Simulation summary

formula & case & theory & remark & result \\
\hline
amorphous Ga2O3 & O atom (neighbours Ga at 1.83 Å (which has 4 O), Ga at 1.85 Å (4 O), Ga at 2.10 Å (5 O); 3.38 Å from the defect) at an O vacancy holding one H (charge +1; as H on metal; the missing O was bonded to 3 Ga; nearest metals Ga at 1.8 Å, Ga at 1.9 Å, Ga at 2.4 Å, Ga at 3.3 Å and Ga at 3.6 Å) & LAK on r²SCAN geometries & such values missed their lab check; a learned potential made the glass & electric quadrupole coupling constant C_Q of the O-17 nucleus 4.54 MHz; asymmetry ηQ of the quadrupole coupling tensor 0.44 \\
Cu(111) with an adatom & reaction Cu* + 2 HCl(g) + N2H4(g) → CuCl2(N2H4)(g) + H2(g) at the added Cu atom (originally bonded to 3 Cu), 1.37 nm² cell & rev-vdW-DF2//r²SCAN+rVV10 & not checked against measurements & ΔE_overall per atom removed -0.73 eV \\
amorphous HfO2 with 6.7 OH per nm² & tetrakis(dimethylamido)hafnium adsorbed on a full inhibitor layer of (dimethylamino)trimethylsilane (bound by SiMe3(NMe2) + H* → SiC3H9* + C2H7N; 2.5 per nm²), 1.19 nm² cell & transition-state theory on r²SCAN+rVV10 & not checked against measurements; one patch of a glass that a learned potential made; with estimated vibrations & Arrhenius desorption activation energy of the intact molecule at 250 °C 0.83 eV; log10 of the pre-exponential factor for molecular desorption in s⁻¹ at 250 °C 19.1; log10 of the rate constant for non-dissociative desorption in s⁻¹ at 150 °C 9.2; log10 of the rate constant for non-dissociative desorption in s⁻¹ at 250 °C 11.1; log10 of the rate constant for non-dissociative desorption in s⁻¹ at 350 °C 12.4 \\
(111) surface of cubic bixbyite Y2O3, initially clean, following adsorption of 9.3 HCl nm⁻² & 1.94 nm² supercell & r²SCAN+rVV10 & a rebuilt layer, which a real surface needn't reach & mean net Bader charge before modification, lifted surface Y atoms bonded to 5 added Cl atoms 2.19 e; post-modification mean Bader charge, lifted surface Y bonded to 5 added Cl 2.18 e; mean intact Y–O back-bond length prior to modification for a raised surface Y atom that binds 5 added Cl 2.218 Å; mean bond length after surface treatment for the retained back bonds to oxygen of a lifted surface yttrium atom binding 5 added Cl 2.357 Å \\
bare Co(0001) & MoF6 adsorbed, 0.84 nm² cell & rev-vdW-DF2//r²SCAN+rVV10 & this method missed its lab check on desorption & E_ads of the molecule (negative = bound) -1.21 eV \\
loss of one O atom from adsorbed WOI4 to the surface, forming WI4* and O*, on Si-terminated WSi2(112) in the tetragonal phase & - & optB88-vdW//rev-vdW-DF2 & this method puts whole depositions too far uphill; the surface itself rearranges & reaction energy at infinite separation of the adsorbed species -0.16 eV \\
wurtzite AlN with Cr on 25% of the cation sites & stress-free, one quasi-random Al36Cr12N48 cell, uniform polarization reversal through the layered hexagonal structure & PBEsol & not checked against measurements; a structure has almost no gap, so the k-mesh may be too coarse; an electronic state is unsure & energy barrier to polarisation reversal, ΔEb 73.3 meV per formula unit; E_reversed − E_initial (dopants fixed in place) 2.5 meV per formula unit \\
reduced-density amorphous InGaZnO4 (ρ = 5.24 g cm⁻³) & O atom (bonded to 1 In and 2 Ga; 2.53 Å from the defect) at interstitial H (charge -1; as H on metal; nearest metals In at 1.9 Å, In at 2.1 Å, Ga at 3.1 Å, Ga at 3.1 Å and Zn at 3.4 Å) & HSE06 on r²SCAN geometries & such values missed their lab check; a learned potential made the glass; usually not the lowest form at this charge & electric quadrupole coupling constant C_Q of the O-17 nucleus 6.08 MHz \\
amorphous SiO2 with 4.1 OH per nm² & reaction Ru(dmbd)(CO)3 → Ru(dmbd)(CO)2* + CO (Ru(dmbd)(CO)3 = tricarbonyl(2,3-dimethylbutadiene)ruthenium) at a full inhibitor layer of acetic acid (bound by AcOH + OH* → C2H3O2* + H2O; 3.4 per nm²), less one molecule per cell,, 1.45 nm² cell, gas at 10 Pa & transition-state theory on r²SCAN+rVV10 & not checked against measurements; one patch of a glass that a learned potential made; the slab has a lower form; with estimated vibrations & log10 of the site-normalized net reaction rate in s⁻¹ at 150 °C, with competing channels neglected -15.1; log10 of the site-normalized net reaction rate in s⁻¹ at 250 °C, with competing channels neglected -12.6; log10 of the site-normalized net reaction rate in s⁻¹ at 350 °C, with competing channels neglected -10.8 \\
hydroxylated α-Al2O3(0001) surface with 15.3 bridging OH groups per nm² & band of the Si-H stretch of SiH2 bonded to Cl and O (2 modes per cell) at the reacting site after the step O-H* + SiH2Cl2 → O-SiH2Cl* + HCl, 1.4 nm² surface cell & PBEsol & such values missed their lab check in r2SCAN+rVV10; the product may have lower forms & harmonic vibrational frequency (intensity-weighted average) 2149 cm-1 \\
amorphous gallium zinc oxide with an atomic Ga:Zn ratio of 1:2 & O atom (neighbours Zn at 1.89 Å (which has 3 O), Ga at 1.93 Å (4 O), Zn at 2.02 Å (4 O), Zn at 2.31 Å (5 O); 2.36 Å from the defect) at an O vacancy (charge +1; the missing O was bonded to 1 Ga and 2 Zn; nearest metals Ga at 1.8 Å, Zn at 2.1 Å, Zn at 2.3 Å, Zn at 3.2 Å and Ga at 3.4 Å) & r2SCAN & not checked against measurements; a learned potential made the glass; it may ionize in a larger cell; this form is never the stable one in HSE06 & ¹⁷O isotropic hyperfine coupling constant -114 MHz; smallest-magnitude ¹⁷O A-tensor principal component -104 MHz; intermediate-magnitude ¹⁷O A-tensor principal component -104 MHz; ¹⁷O hyperfine coupling Azz (largest-magnitude principal value) -135 MHz \\
single gas-phase pair of neutral Li and Nb atoms & lowest electronic state found, interaction energy divided by the bare nuclear Coulomb repulsion & scalar-relativistic r²SCAN & not checked against measurements & Coulomb screening function at an internuclear distance of 0.1 Å 0.478; Coulomb screening function at an internuclear distance of 0.125 Å 0.413; Coulomb screening function at an internuclear distance of 0.15 Å 0.358; Coulomb screening function at an internuclear distance of 0.2 Å 0.278; Coulomb screening function at an internuclear distance of 0.25 Å 0.225; Coulomb screening function at an internuclear distance of 0.3 Å 0.187 \\